Calculated properties

iridium monosilicide [Pnma], suspended 1.05 nm diameter [010]-oriented nanowire, periodic Ir10Si10 cell of 20 atoms, current parallel to the wire, at 300 K by PBEsol + non-self-consistent spin-orbit coupling on rescaled r2SCAN geometries (remark: not checked against measurements; functionals differ widely on its moments; its moments gain little, and may vanish with more k-points) → ballistic conductance G_b 4.86 G₀, ballistic electrical conductance divided by cross-section area 0.435 ×10¹⁵ S/m², ballistic conductance per area normalized to the bulk value 0.640, fraction of bulk conductivity at the same constant scattering time 0.271
Al3Hf [I4/mmm], free-standing 1.49 nm diameter [100] nanowire, D022 structure, 40 atoms per repeat, as Al30Hf10, 300 K, current along the wire by RPBE on rescaled r2SCAN geometries (remark: not checked against measurements; partly reconstructed from the ideal cut; functionals differ widely on its moments) → ballistic conductance at -0.2 eV relative to the Fermi level 6.75 G₀, ballistic conductance at -0.1 eV relative to the Fermi level 6.10 G₀, ballistic conductance at +0.1 eV relative to the Fermi level 6.86 G₀, ballistic conductance at +0.2 eV relative to the Fermi level 6.82 G₀
WSi2 [I4/mmm], free-standing 2.04 nm diameter [100] nanowire, 78 atoms per repeat, as W26Si52, 300 K, current along the wire by PBEsol on rescaled r2SCAN geometries (remark: not checked against measurements; functionals differ widely on its moments; its moments gain little, and may vanish with more k-points) → ballistic conductance at -0.2 eV relative to the Fermi level 16.0 G₀, ballistic conductance at -0.1 eV relative to the Fermi level 15.3 G₀, ballistic conductance at +0.1 eV relative to the Fermi level 12.4 G₀, ballistic conductance at +0.2 eV relative to the Fermi level 11.2 G₀
ScAl [Pm-3m], suspended 0.78 nm diameter [110]-oriented nanowire, periodic Al6Sc6 cell of 12 atoms, current parallel to the wire, at 300 K by r²SCAN (remark: not checked against measurements; magnetic here, unlike the bulk, perhaps spuriously) → ballistic conductance at -0.2 eV relative to the Fermi level 1.35 G₀, ballistic conductance at -0.1 eV relative to the Fermi level 1.02 G₀, ballistic conductance at +0.1 eV relative to the Fermi level 1.14 G₀, ballistic conductance at +0.2 eV relative to the Fermi level 1.97 G₀
Ru2Si [Pnma], free-standing 0.61 nm diameter [100] nanowire, 12 atoms per repeat, as Ru8Si4, 300 K, current along the wire by PBEsol on rescaled r2SCAN geometries (remark: not checked against measurements; functionals differ widely on its moments; very sensitive to the Fermi level) → ballistic conductance at -0.2 eV relative to the Fermi level 2.18 G₀, ballistic conductance at -0.1 eV relative to the Fermi level 2.69 G₀, ballistic conductance at +0.1 eV relative to the Fermi level 1.25 G₀, ballistic conductance at +0.2 eV relative to the Fermi level 1.77 G₀
Al3Sc [Pm-3m], free-standing 2.03 nm diameter [110] nanowire, 110 atoms per repeat, as Al82Sc28, 300 K, current along the wire by RPBE on rescaled r2SCAN geometries (remark: not checked against measurements; a slightly lower magnetic state may exist) → ballistic conductance at -0.2 eV relative to the Fermi level 15.2 G₀, ballistic conductance at -0.1 eV relative to the Fermi level 15.5 G₀, ballistic conductance at +0.1 eV relative to the Fermi level 12.5 G₀, ballistic conductance at +0.2 eV relative to the Fermi level 10.6 G₀
Co [Fm-3m], free-standing 0.83 nm diameter [111] nanowire, 31 atoms per repeat, 300 K, current along the wire by r2SCAN on rescaled PBEsol geometries (remark: not checked against measurements; a lower magnetic state may have been missed) → ballistic conductance G_b 3.74 G₀, ballistic electrical conductance divided by cross-section area 0.524 ×10¹⁵ S/m², ballistic conductance per area normalized to the bulk value 0.426, fraction of bulk conductivity at the same constant scattering time 0.252, majority-spin fraction of the ballistic conductance 51 %
Al3Ir [P6_3/mmc], suspended 0.63 nm diameter [0001]-oriented nanowire, periodic Al12Ir4 cell of 16 atoms, current parallel to the wire, at 300 K by PBEsol on rescaled r2SCAN geometries (remark: not checked against measurements; partly reconstructed from the ideal cut) → ballistic conductance at -0.2 eV relative to the Fermi level 2.42 G₀, ballistic conductance at -0.1 eV relative to the Fermi level 2.64 G₀, ballistic conductance at +0.1 eV relative to the Fermi level 2.57 G₀, ballistic conductance at +0.2 eV relative to the Fermi level 1.88 G₀
titanium [P6_3/mmc], suspended 0.59 nm diameter [10-10]-oriented nanowire, 8 atoms per unit cell, T = 300 K, transport along the wire axis by PBEsol on rescaled r2SCAN geometries (remark: not checked against measurements; partly reconstructed from the ideal cut) → ballistic conductance at -0.2 eV relative to the Fermi level 3.22 G₀, ballistic conductance at -0.1 eV relative to the Fermi level 2.40 G₀, ballistic conductance at +0.1 eV relative to the Fermi level 1.18 G₀, ballistic conductance at +0.2 eV relative to the Fermi level 1.18 G₀